Formula & Symmetry & Case & Theory & Reflectivity R(λ = 589 nm) [%] & Refractive index n (λ = 589 nm) & Absorption index k at 589 nm & Refractive index n (λ = 193 nm) & Absorption index k at 193 nm \\
\hline
Ag2 Br6 W1 & R$\bar{3}$, no. 148 & +1.5% biaxial strain in the (0001) plane & r2SCAN-L & 13.88 & 1.977 & 0.565 & 2.189 & 1.026 \\
Ag1 Ta1 & Pm$\bar{3}$m, no. 221 & - & SCAN & 53.58 & 2.646 & 3.083 & 2.398 & 2.241 \\